Q: What does r²SCAN+rVV10 give for the removal of one surface atom as PtCl(g) on Cl-covered Pt(110) at a coverage of 9.2 Cl atoms/nm², starting from the clean surface (0.87 nm² supercell) (remark: not checked against measurements; an upper bound; its electronic state is in doubt)?
A: The removal energy at the easiest site found, with any ligands taken from the surface is 5.24 eV.

Task: estimate the GGA-PBEsol result for the Ti-terminated rock-salt TiN(111) / MnP-type NiSi(010) junction (bottom layer named first, 15:4 surface-cell coincidence, residual strain ≤ 3%, close-packed rows at 6° to those of the preceding crystal) (remark: the same calculation in r2SCAN missed its lab check; an idealized interface).
Answer: interfacial work of adhesion between the TiN underlayer and the NiSi overlayer 4.41 J m⁻²

Task: estimate the RPBE ΔSCF on r²SCAN+rVV10 geometries result for a Si atom (in C3H9Si; bonded to 3 C, and to N of the surface) of reacted SiMe3(NMe2) (split into C3H9Si (on N) and C2H6N (on Ta)) on bare cubic TaN(100), distorted (coverage 0.65 per nm²) (remark: its lab check passed, but had no case like this; the thin slab distorts; the surface is metastable, as it has a lower form; the slab is probably too thin, so it may be 0.4 eV off; other products may be lower).
Answer: Si 2p3/2 binding energy (referenced to the Fermi level, calibrated to one measured line) 101.37 eV

Q: What does one-shot HSE06 on r²SCAN+rVV10 orbitals and geometries give for an m-Hf<sub>0.5</sub>Zr<sub>0.5</sub>O<sub>2</sub> (-111) slab in vacuum (P21/c, 5 cation layers) (Hf planes alternating with Zr planes, HF coverage: 4 per 44 Å² cell on each face) (remark: not checked against measurements; sensitive to the arrangement of H; the k-mesh can miss a band edge)?
A: The bulk-referenced EA on the higher-vacuum-level side of the slab is 2.07 eV and the bulk-referenced electron affinity (lower-vacuum-level side) is 1.97 eV.

Task: estimate the r²SCAN ΔSCF on r²SCAN+rVV10 geometries result for a surface Al atom (bonded to 5 O, and to F of the adsorbate; 2.0 Å below the adsorbate-free surface's top heavy atom) beside intact adsorbed SiMe3F on amorphous Al2O3 with 7.2 OH per nm² (coverage 0.90 per nm²) (remark: its lab check passed, but had no case like this; one small patch, and a learned potential made the glass; the surface is metastable, as it has a lower form; its calibration, in a metal, may not carry over).
Answer: Al 2p3/2 core-level binding energy (CLBE, from the surface's pre-adsorption vacuum level, aligned to one measured peak) 80.12 eV

Q: What does ωB97M-V/SMD//B3LYP-D4 give for the aqueous-phase oxidation of GeH<sub>3</sub>-SnH<sub>3</sub> (a cluster representing GeSn) at the Ge-Sn bond by the HO<sub>2</sub>⁻ ion (3 additional explicit waters, etchant concentration 1 mol L⁻¹, via a stepwise oxidation mechanism, not the lowest route located) (remark: this method missed its lab check)?
A: The effective activation Gibbs energy at 25 °C (maximum rise above the lowest preceding minimum, reactants included) is 108.1 kJ mol⁻¹.

Task: estimate the r²SCAN+rVV10 result for the reaction Zn(CH3)2(g) → ZnCH3* + CH3* (dissociative adsorption) at the two atoms of one dimer (bare As and bare As) on clean GaAs(001)-c(4×4)β (the dimer is the middle one of its block, 1.28 nm² cell) (remark: not checked against measurements).
Answer: adsorption energy before reaction, E(adsorbed) − E(separated) -0.51 eV

Q: What does scalar-relativistic ωB97M-V give for a single gas-phase pair of neutral Br and Mo atoms (lowest-energy state found, with respect to the isolated atoms) (remark: not checked against measurements)?
A: The E<sub>int</sub> at R = 1.3 Å is 50.19 eV, the E<sub>int</sub> at R = 1.4 Å is 32.17 eV, the E<sub>int</sub> at R = 1.5 Å is 20.27 eV, the E<sub>int</sub> at R = 1.6 Å is 12.19 eV, the E<sub>int</sub> at R = 1.8 Å is 3.064 eV and the E<sub>int</sub> at R = 2 Å is -1.170 eV.

Task: estimate the ωB97M-V//ωB97X-D3(BJ) result for the reaction TiO(OH)<sub>2</sub>(g) → TiO(OH)(g) + OH(g) (remark: not checked against measurements; unsure, as CCSD(T) disagrees).
Answer: dissociation energy at 0 K 5.15 eV

Task: estimate the harmonic transition-state theory on r²SCAN+rVV10//rev-vdW-DF2 result for the elementary step N<sub>2</sub>H<sub>4</sub>* → NH<sub>2</sub>NH* + H* on EtCp-covered Ru(0001) (1.3 EtCp nm⁻²) (supercell area of 1.59 nm²) (remark: the same calculation in rev-vdW-DF2 missed its lab check on clean surfaces' barriers).
Answer: log10 of the forward rate coefficient in s⁻¹ at 200 °C 5.5, log10 of the forward rate coefficient in s⁻¹ at 300 °C 6.9, log10 of the forward rate coefficient in s⁻¹ at 400 °C 7.9 and base-10 logarithm of the per-site reverse rate constant in s⁻¹ at 300 °C and unit coverages -1.0

Task: estimate the LAK ΔSCF on r²SCAN geometries result for an In atom (neighbours O at 2.05, 2.19, 2.23, 2.24 and 2.37 Å; H at 1.78 Å; nearest metal Zn at 3.14 Å; 1.78 Å from the defect) at interstitial H (charge -1; as H on metal; nearest metals In at 1.8 Å, In at 2.0 Å, In at 2.9 Å, Zn at 3.0 Å and Zn at 3.0 Å) in amorphous In-Ga-Zn oxide (In:Ga:Zn = 1:1:2) (remark: not checked against measurements; a learned potential made the glass; usually not the lowest form at this charge; includes a lasting rearrangement of the glass; without the cell's charged background, about 0.2 eV higher per unit of positive charge).
Answer: In 3d XPS binding energy shift vs. the mean over In atoms in the defect-free film -0.84 eV

Task: estimate the RPBE//rev-vdW-DF2 result for the reaction Mo(NH3)Br* → Mo(NH2)Br* + H* on Mo/N-terminated β-Mo2N(001).
Answer: activation energy (E<sub>a</sub>) relative to the adsorbed reactant state 0.93 eV

Task: estimate the RPBE//rev-vdW-DF2 result for ring opening of adsorbed cyclo[CCHCHCHCH] to adsorbed CHCHCHCCH on Si-terminated NiSi<sub>2</sub>(111) (remark: not checked against measurements).
Answer: reaction energy for separately adsorbed reactants and products 0.85 eV

Task: estimate the CCSD(T)//ωB97X-D3(BJ) result for BH(NH<sub>3</sub>)⁺ formation from gas-phase BH<sub>2</sub>(NH<sub>3</sub>) (e⁻ + BH<sub>2</sub>(NH<sub>3</sub>) → BH(NH<sub>3</sub>)⁺ + H + 2e⁻) (remark: not checked against measurements).
Answer: thermodynamic threshold (T = 0 K) 10.34 eV

Task: estimate the r²SCAN+rVV10 result for rock salt ZnO with Li on 25% of the cation sites and Sc on 25% of the cation sites (stress-free, one quasi-random Zn24Li12Sc12O48 cell) (remark: not checked against measurements).
Answer: a-axis lattice constant 4.276 Å

Q: What does rev-vdW-DF2 on r²SCAN+rVV10 geometries give for lone Al atom on a substrate-free pristine InSe single layer (remark: the same calculation in r2SCAN+rVV10 missed its lab check; may not be converged)?
A: The binding energy at the most stable site, relative to the free atom (positive = bound) is 1.43 eV and the energy at the top of the pass-through barrier, relative to the atom far from the sheet is -0.51 eV.

Task: estimate the PBE0-D3(BJ)//ωB97X-D3(BJ) result for the gas-phase ligand exchange Al(CH3CH(CH3)O)(CH3)2 + Si2H6 → AlH(CH3)2 + CH3CH(CH3)OSiH2SiH3 (remark: not checked against measurements).
Answer: 298 K reaction enthalpy 62.4 kJ mol⁻¹

Q: What does r²SCAN+rVV10 give for wz-Al<sub>0.83</sub>Sc<sub>0.17</sub>N with a cation-site In concentration of 4.17% (zero stress, one Al<sub>38</sub>Sc<sub>8</sub>In<sub>2</sub>N<sub>48</sub> special quasirandom structure (SQS))?
A: The open-circuit longitudinal sound velocity along the c axis is 9.57 km s⁻¹.

Q: What does rev-vdW-DF2 give for the Al-terminated Al<sub>3</sub>Ti(110) slab with Cl substituted at one Al site 5.4 Å below the surface?
A: The z(Cl) − z(top atoms of clean surface) is -5.30 Å, the off-center displacement of Cl is 0.06 Å, the shortest Cl–Ti distance is 2.77 Å, the shortest Cl–Al distance is 2.78 Å, the partial charge on Cl from Bader analysis is -0.95 e and the maximum atomic displacement d<sub>max</sub> in the host is 0.19 Å.

Q: What does PBEsol on HSE06 geometries give for a Sb substitutional on N in GaN (charge +2, spin 1, about C1 symmetry, nucleus: Ga with 3 N at 1.89 to 1.92 Å and 1 Sb at 2.47 Å, 2.47 Å from the atom with the most spin) (remark: the ground state is unsure)?
A: The C<sub>Q</sub>(⁶⁹Ga) is 39.7 MHz and the Voronoi spin population of the atom is 0.062 electrons.

Q: What does GGA-PBEsol give for non-polar orthorhombic (Pbcn) HfO2 with Y on 6.25% of the cation sites, Ti on 3.12% of the cation sites and compensating vacancies on 1.56% of the O sites (stress-free, one quasi-random Hf29Y2TiO63 cell) (remark: not checked against measurements)?
A: The energy relative to the polar orthorhombic Pca2_1 phase is 77.0 meV per formula unit.

Task: estimate the r²SCAN on HSE06 geometries result for a C substitutional on O in ferroelectric orthorhombic HfO<sub>2</sub> (charge +1, spin 1/2, on the O site with 4 Hf at a mean 2.18 Å, about C1 symmetry, nucleus: O with 4 Hf at 2.14 to 2.22 Å, 2.78 Å from the atom with the most spin) (remark: the electron may be partly the host's own).
Answer: ¹⁷O quadrupole coupling constant -1.25 MHz and Voronoi spin population of the atom 0.019 electrons

Q: What does HSE06 give for a C vacancy neighboring a substitutional N dopant in cubic diamond (C) (charge -2, spin 1/2, about Cs symmetry, nucleus: N with 3 C at 1.46 Å, part of the defect, 2.73 Å from the atom with the most spin)?
A: The ¹⁴N A-tensor eigenvalue of smallest magnitude is -2.30 MHz, the intermediate-magnitude principal value of the ¹⁴N hyperfine tensor is -2.54 MHz, the principal ¹⁴N hyperfine coupling constant of largest magnitude is -2.93 MHz and the core contribution to A<sub>iso</sub>(¹⁴N) is -0.05 MHz.

Q: What does r²SCAN+rVV10//rev-vdW-DF2 give for the reaction CH2C* + O* → CHC* + OH* on Co(0001) (remark: not checked against measurements)?
A: The reaction energy for separately adsorbed reactants and products is -0.29 eV.

Task: estimate the optB88-vdW//rev-vdW-DF2 result for the reaction 8/7 MoSi2(s) + MoBr4(g) → 3/7 Mo5Si3(s) + SiBr4(g) (remark: this method missed its lab check, putting depositions too far uphill).
Answer: ΔE<sub>rxn</sub> (electronic) -1.63 eV, Gibbs reaction energy at 200 °C, all gases at 1 bar each -1.49 eV, Gibbs reaction energy at 300 °C, all gases at 1 bar each -1.46 eV and Gibbs reaction energy at 400 °C, all gases at 1 bar each -1.43 eV

Q: What does PBEsol ΔSCF on HSE06 geometries give for an O atom (bonded to 1 W at 1.88 Å, 1 Ga at 1.94 Å and 1 Zn at 1.96 Å; bonded to the added W; 1.8 Å into the amorphous InGa3Zn2O8 from the interface) at W on Ga's site with added H (charge +4; 2.8 Å into the amorphous InGa3Zn2O8 from the interface) in a stack of amorphous Al2O3 on amorphous InGa3Zn2O8 (remark: atoms' shifts narrowly missed their lab check; one small model of the interface; includes a wider rearrangement of the stack; a lower structure may be missing)?
A: The ΔE<sub>B</sub>(O 1s) relative to the same atom in the defect-free system is 1.40 eV, the initial-state component of the O 1s CLS vs. the same atom in the defect-free cell is 1.54 eV and the contribution of final-state screening to the oxygen 1s XPS shift compared with the same atom without the defect is -0.14 eV.

Q: What does r²SCAN give for a self-supporting film (orientation (11-20), thickness 0.65 nm) of Pd<sub>2</sub>Si in P-62m, No. 189 (10 atomic layers, unlike faces with the top one Pd-terminated and cut 0.44 Å above the next Pd layer, 300 K, current along [0001], by projection on atomic spheres)?
A: The G<sub>layer</sub>/G<sub>total</sub> (ballistic, layer 1 from the top, Pd) is 7.2 %, the G<sub>layer</sub>/G<sub>total</sub> (ballistic, layer 2 from the top, Pd) is 17.6 %, the G<sub>layer</sub>/G<sub>total</sub> (ballistic, layer 3 from the top, Pd) is 7.8 %, the G<sub>layer</sub>/G<sub>total</sub> (ballistic, layer 4 from the top, Si) is 7.8 %, the G<sub>layer</sub>/G<sub>total</sub> (ballistic, layer 5 from the top, Pd) is 12.5 % and the G<sub>layer</sub>/G<sub>total</sub> (ballistic, layer 6 from the top, Pd) is 5.4 %.

Q: What does r²SCAN give for the Ti-N pair (Ti on Mo's site and interstitial N) in Mo in Im-3m (108-site supercell, 2.15 Å apart, sharing 4 host neighbours, N beside 5 Mo) (remark: not checked against measurements; the interaction reaches far, so further shells and periodic images may matter)?
A: The binding energy E<sub>b</sub> (positive values indicate an attractive interaction) is 0.452 eV.

Task: estimate the HSE06 on r²SCAN geometries result for an O atom (bonded to 2 In and 1 Ga; 3.14 Å from the defect) at interstitial H (charge -1; as a hydroxyl; nearest metals Ga at 2.4 Å, In at 2.5 Å, In at 2.6 Å, Zn at 2.7 Å and In at 3.0 Å) in a-InGaZnO (In:Ga:Zn = 2:1:1) (remark: such values missed their lab check; a learned potential made the glass; it may ionize in a larger cell; metals trap two of the electrons, and in HSE06 such forms are almost never as stable as charge +1).
Answer: oxygen-17 quadrupolar coupling C_Q 5.40 MHz

Task: estimate the r²SCAN with semicore states result for an O atom (bonded to 1 In, 1 Ga and 2 Zn at 1.87 to 2.24 Å) in amorphous InGaZnO4 (cooled at 3 K/ps) (defect-free, quenched sample 3) (remark: such values missed their lab check; a learned potential made the glass).
Answer: oxygen-17 quadrupolar coupling C_Q -3.47 MHz

Task: estimate the r²SCAN result for Mo-for-Ti substitution in amorphous Ti<sub>42</sub>Si<sub>8</sub>N<sub>50</sub> (mean value over the sites sampled) (remark: not checked against measurements; a learned potential made the glass; other atoms move most in some hops; sites were chosen for an easy hop of the host's atom).
Answer: activation energy of the vacancy hop relative to that of Ti itself (difference in barriers minus vacancy binding) 0.46 eV

Q: What does r²SCAN-D4//ωB97X-D3(BJ) give for the gas-phase dissociative electron attachment e⁻ + PCl2(OEt) → PCl2 + OEt⁻ (remark: not checked against measurements)?
A: The thermodynamic threshold (T = 0 K) is 1.95 eV.